r2SCAN ΔSCF predicts that an O atom (bonded to 1 Hf at 2.04 Å and 3 Ti at 2.13 to 2.14 Å; 1.2 Å outside the electrode's outer plane that the polarization points towards) in a stack of orthorhombic Hf0.5Zr0.5O2 capacitor with TiN(111) electrodes and an excess of 5.6 oxygen atoms per nm² (remark: atoms' shifts narrowly missed their lab check; one small model of the interface; the oxide has a head-to-head domain wall; the shift's zero is unsure by a few tenths of an eV) has an O 1s core-electron binding-energy shift ΔE_b against the average of the orthorhombic Hf0.5Zr0.5O2 region 3–5.5 Å from the metal of -0.38 eV.
r2SCAN ΔSCF gives an O atom (of a hydroxyl; neighbours Zn at 2.03 Å (which has 4 O), Zn at 2.05 Å (5 O), In at 2.26 Å (5 O); H at 0.979 Å; 0.98 Å from the defect) at interstitial H (charge +1; as a hydroxyl; nearest metals Zn at 2.3 Å, Zn at 2.4 Å, Zn at 2.4 Å, In at 2.5 Å and Ga at 3.0 Å) in In-Ga-Zn oxide (amorphous, 4:2:3 metal atomic ratio) (remark: a learned potential made the glass; without the cell's charged background, about 0.2 eV higher per unit of positive charge) an oxygen 1s core-level binding energy minus its mean value in the film without defects of 1.59 eV.
LAK ΔSCF on r2SCAN geometries predicts that an O atom (neighbours Ga at 1.77 Å (which has 4 O), Ga at 1.86 Å (4 O), In at 2.10 Å (5 O); 3.3 Å from the defect) at an O vacancy (charge +2; the missing O was bonded to 1 In and 2 Ga; nearest metals Ga at 2.1 Å, In at 2.2 Å, Ga at 2.4 Å, Zn at 3.0 Å and Ga at 3.0 Å) in amorphous InGaZnO4 (cooled at 270 K/ps) (remark: not checked against measurements; a learned potential made the glass; includes a lasting rearrangement of the glass; without the cell's charged background, about 0.2 eV higher per unit of positive charge) has an oxygen 1s core-level binding energy minus its mean value in the film without defects of 1.19 eV.
r2SCAN ΔSCF predicts that an O atom (neighbours Ga at 1.85 Å (which has 4 O), Zn at 2.06 Å (4 O), In at 2.08 Å (5 O)) in In-Ga-Zn oxide (amorphous, 3:1:2 metal atomic ratio) (non-defective cell, melt-quench realization 6) (remark: not checked against measurements; a learned potential made the glass) has an oxygen 1s core-level binding energy minus its mean value in the film without defects of 0.30 eV.
PBEsol ΔSCF on HSE06 geometries gives an O atom (bonded to 2 Si at 1.62 to 1.66 Å with an angle of 135°; 0.2 Å into the amorphous SiO2 from the interface) in a stack of (110) silicon with a nitrided SiO2 dielectric (remark: atoms' shifts narrowly missed their lab check; one small model of the interface) an O 1s binding energy shift relative to the average inside the amorphous SiO2 of -1.00 eV, an O 1s BE shift due to initial-state effects, relative to the average BE inside the a-SiO2 layer of 0.10 eV and an O 1s final-state shift vs. the mean BE inside the a-SiO2 layer of -1.10 eV.
HSE06 ΔSCF on r2SCAN geometries gives a W atom occupying a Ti lattice site (W_Ti) in rutile TiO2 (charge +2, atom: O with 1 W at 1.91 Å and 2 Ti at 2.05 to 2.06 Å, 1.9 Å from the defect) (remark: such values missed their lab check) an E_B(O 1s) − E_B(O 1s, perfect crystal) of 0.52 eV.
r2SCAN ΔSCF on HSE06 geometries gives an O atom (bonded to 2 Si at 1.63 to 1.64 Å with an angle of 134°; 2.7 Å into the amorphous SiO2 from the SiO2/HfO2 interface nearest the channel's upper face) in a stack of HfO2/nitrided-SiO2 gate stack on Si(001) (remark: atoms' shifts narrowly missed their lab check; one small model of the interface) an O 1s XPS chemical shift referenced to the mean line in the interior of the amorphous SiO2 above the channel of 0.27 eV.
HSE06 ΔSCF gives an O atom (bonded to 4 Al at 1.75 to 2.28 Å; 2.1 Å from the defect's centre; 5.5 Å into the amorphous Al2O3 from the interface) at an O vacancy (charge +2; 4.4 Å into the amorphous Al2O3 from the interface) in a stack of all-amorphous Al2O3-on-SiO2 stack (remark: atoms' shifts narrowly missed their lab check; one small model of the interface; includes a wider rearrangement of the stack; not converged with the cell's size) an O 1s CLS vs. mean BE inside defect-free a-Al2O3 of 0.90 eV.
LAK ΔSCF on r2SCAN geometries predicts that an O atom (neighbours Ga at 1.88 Å (which has 4 O), Ga at 2.05 Å (5 O), In at 2.27 Å (6 O), In at 2.44 Å (6 O); 3.56 Å from the defect) at interstitial H (charge -1; as H on metal; nearest metals In at 1.9 Å, In at 2.0 Å, Ga at 2.6 Å, In at 2.9 Å and Ga at 3.4 Å) in amorphous ternary oxide containing indium and gallium in a mole ratio of 1 to 1 (remark: not checked against measurements; a learned potential made the glass; usually not the lowest form at this charge; includes a lasting rearrangement of the glass; without the cell's charged background, about 0.2 eV higher per unit of positive charge) has an oxygen 1s core-level binding energy minus its mean value in the film without defects of 0.18 eV.
r2SCAN ΔSCF on r2SCAN+rVV10 geometries predicts that an O atom (in CHO2; bonded to C, and to Al of the surface) of reacted HCOOH (split into CHO2 (on Al) and H (on O)) on clean α-Al2O3(0001) (θ = 0.73 nm⁻²) (remark: not checked against measurements; other products may be lower) has an O 1s XPS chemical shift referenced to the O atom bonded to C in the free HCOOH molecule of -1.59 eV, a ΔBE_initial(O 1s) vs. O bonded to C in HCOOH(g) of -0.29 eV and an O 1s BE shift due to final-state effects, referenced to O bound to C in HCOOH vapor of -1.30 eV.
r2SCAN ΔSCF predicts that an O–H defect pair (O_N–H_i) in Si2N2O [Cmc21] (charge 0, atom: O with 2 Si at 1.63 Å, part of the defect) (remark: such values missed their lab check) has an E_B(O 1s) − E_B(O 1s, perfect crystal) of 0.24 eV, an initial-state contribution to the O 1s core-level shift relative to the perfect crystal of 0.16 eV and a final-state term of the O 1s CLS (referenced to the defect-free bulk) of 0.08 eV.
LAK ΔSCF on r2SCAN geometries predicts that an O atom (neighbours Zn at 1.87 Å (which has 4 O), In at 2.16 Å (6 O), In at 2.25 Å (5 O), In at 2.26 Å (5 O); 2.75 Å from the defect) at an O vacancy (charge +2; the missing O was bonded to 3 In and 1 Zn; nearest metals In at 2.2 Å, In at 2.2 Å, In at 2.4 Å, Zn at 2.9 Å and In at 3.6 Å) in In-Ga-Zn oxide (amorphous, 2:1:1 metal atomic ratio) (remark: not checked against measurements; a learned potential made the glass; includes a lasting rearrangement of the glass; without the cell's charged background, about 0.2 eV higher per unit of positive charge) has an oxygen 1s core-level binding energy minus its mean value in the film without defects of 0.61 eV.
r2SCAN ΔSCF predicts that an O atom (of a hydroxyl; neighbours Ga at 1.89 Å (which has 4 O), Zn at 1.99 Å (4 O), Zn at 2.12 Å (5 O); H at 0.981 Å; 0.98 Å from the defect) at interstitial H (charge -1; as a hydroxyl; nearest metals Ga at 2.3 Å, Zn at 2.4 Å, Zn at 2.5 Å, Zn at 2.6 Å and Zn at 2.6 Å) in In-Ga-Zn oxide (amorphous, 1:3:6 metal atomic ratio) (remark: a learned potential made the glass; metals trap two of the electrons, and in HSE06 such forms are almost never as stable as charge +1; includes a lasting rearrangement of the glass; without the cell's charged background, about 0.2 eV higher per unit of positive charge) has an oxygen 1s core-level binding energy minus its mean value in the film without defects of 1.75 eV.
r2SCAN ΔSCF predicts that an O atom (neighbours Zn at 1.89 Å (which has 5 O), Ga at 1.92 Å (4 O), Zn at 1.97 Å (4 O), In at 2.45 Å (6 O); 3.93 Å from the defect) at an O vacancy (charge +2; the missing O was bonded to 2 In, 1 Ga and 1 Zn; nearest metals In at 2.2 Å, Ga at 2.3 Å, In at 2.3 Å, Zn at 2.9 Å and Zn at 3.4 Å) in In-Ga-Zn oxide (amorphous, 2:1:3 metal atomic ratio) (remark: not checked against measurements; a learned potential made the glass; includes a lasting rearrangement of the glass; without the cell's charged background, about 0.2 eV higher per unit of positive charge) has an oxygen 1s core-level binding energy minus its mean value in the film without defects of 0.20 eV.
LAK ΔSCF on r2SCAN geometries gives an O atom (bonded to 2 Al at 1.67 to 1.70 Å with an angle of 149°; 5.4 Å into the amorphous Al2O3 from the electrode's outer plane) in a stack of Al2O3 (amorphous) between the (110) faces of two molybdenum electrodes (remark: atoms' shifts narrowly missed their lab check; one small model of the interface; the stack has a lower, rebuilt form; the shift's zero is unsure by a few tenths of an eV) an E_B − ⟨E_B⟩ for O 1s (average taken in amorphous Al2O3, 3–5.5 Å from the metal) of -0.68 eV.
r2SCAN ΔSCF predicts that the O atom (of those within 4 Å) whose 1s level changes most at an O vacancy (charge 0) in amorphous In-Ga-Zn oxide (In:Ga:Zn = 3:1:1) (remark: not checked against measurements; a learned potential made the glass; some sites may ionize in a larger cell; some sites include a lasting rearrangement of the glass) has a mean O 1s core-level binding-energy shift over 16 sites (relative to the O mean in the defect-free film) of 0.17 eV, a shift in O 1s core-electron binding energy (ΔCEBE) from the O average of the film without defects, minimum of 16 sites of -0.55 eV, a highest O 1s core-level shift among 16 sites, relative to the mean O 1s binding energy of the defect-free film of 0.83 eV, a site-to-site variation (1σ) in the O 1s core-level shift across 16 sites of 0.42 eV, an O 1s BE shift vs. the defect-free film's O mean (average of the 3 sites with 3 In as bonded neighbors) of -0.39 eV and a chemical shift of the O 1s binding energy with respect to its average in the defect-free film, averaged over the 3 O atoms bound to 3 In and 1 Ga of 0.57 eV.